Simulation summary

Ba4RhAsBrCl (P2/m), +1% uniaxial strain along [010] by DFT-PBEsol => atomic volume 34 Å³/atom
K2CaSn2S4 (C2/m) by DFT-HSE06 => theoretical bandgap 1.6 eV
LiAlS2 (P-4m2) by DFT (LDA) (remark: doubtful) => directionally averaged hole effective mass (harmonic mean) 1.145 m_0
BeGaAlSe<sub>4</sub> (I-4, tetragonal) by DFT-HSE06 => theoretical E<sub>g</sub>^dir 2.799 eV
Cs5AuO2Se (P4/mmm) by GW (G0W0@HSE06) => theoretical E<sub>g</sub>^dir 2.489 eV
SrNbNO<sub>2</sub> (Ima2, orthorhombic) by PET-OMAD-S (machine-learned potential) (remark: without LO-TO splitting) => top zone-centre optical mode 943 cm⁻¹
BaIrGeO<sub>6</sub> (P312, trigonal) by rev-vdW-DF2 (remark: not the ground state; doubtful) => formation enthalpy -1.7 eV atom⁻¹
FeNi<sub>4</sub> (Immm, orthorhombic), (100) biaxial strain, ε = -1.5% by EAM (force field) (remark: without LO-TO splitting) => top zone-centre optical mode 453 cm⁻¹
Sc3AlC (P63/mmc), on the lattice of Sc3AlO by DFT-HSE06 => density of states N(E) averaged over approximately E<sub>F</sub> ± 0.2 eV 0.176 states/eV per atom
ZrTe (P4/nmm, tetragonal) by vdW-DF3-opt1 => lowest zone-center optical phonon frequency (negative if imaginary) 65.49 cm⁻¹
Ir<sub>5</sub>Ni (P4/mmm, tetragonal) by DFT-r2SCAN => density of states N(E) averaged over approximately E<sub>F</sub> ± 0.4 eV 1.006 states/eV per atom
CaGeF<sub>6</sub> (Fm-3m, cubic) by DFT-HSE06 (remark: doubtful) => directionally averaged hole effective mass (harmonic mean) 4.607 m_0
MgCd<sub>2</sub>Ge<sub>3</sub>As<sub>6</sub> (C2, monoclinic) by r²SCAN+SOC => atomic volume 25 Å³/atom
MnIn (P6/mmm), +2% uniaxial strain along [11-20] by DFT-PBEsol (remark: without LO-TO splitting) => top zone-centre optical mode 252 cm⁻¹
TaSn (I4/mmm) by DFT-PBEsol => density of states N(E) averaged over approximately E<sub>F</sub> ± 0.2 eV 0.768 states/eV per atom, Fermi velocity averaged over the Fermi surface 3.978 10⁵ m/s, direction-averaged ω<sub>p</sub> 4.337 eV, ab-plane unscreened plasma frequency 4.956 eV, bare c-axis plasma frequency ω<sub>p</sub>,c 2.700 eV, ρ<sub>0λ</sub> averaged over transport directions 13.03 10⁻¹⁶ Ω m²
Li<sub>2</sub>SnO<sub>3</sub> (Cmmm, orthorhombic), +2.4% strain along the [100] axis, no transverse cell relaxation by DSH => theoretical bandgap 5.7 eV